[r2SCAN+U] AlNiF5 in Immm: computed minimum direct band gap = 4.79 eV
[r2SCAN with spin–orbit coupling] Cu2Sr4O7 in P2_1/c: energy separation of the spin-split valence bands = 0.00 meV, valence-band spin-splitting coefficient α = 0.00 eV Å, conduction-electron spin splitting = 0.00 meV, k-linear conduction-band spin-splitting coefficient = 0.00 eV Å
[r2SCAN+U+rVV10] MnNa2Cl5 in Cmcm: energy separation to the next valence band of the same spin = 0.00 eV
[r²SCAN] BiIn5Mg4 in Pmmm: ε″ (interband, 3 eV) = 6.2, ε″ (interband, 5 eV) = 1.3
[r²SCAN] SnGaPd6Ba2 in C2/m: ΔEf = -0.65 eV/atom
[r²SCAN] Pd8Fe in I4/mmm: ⟨q_Bader⟩(Fe) = 0.90 e, ⟨q_Bader⟩(Pd) = -0.11 e
[r²SCAN] ZrScSb in I4/mmm: Fermi-level density of states g(EF) in the presence of SOC = 1.08 per eV per atom
[r2SCAN+rVV10] HgEuCsTe3 in Cmcm: ΔEf = -1.09 eV/atom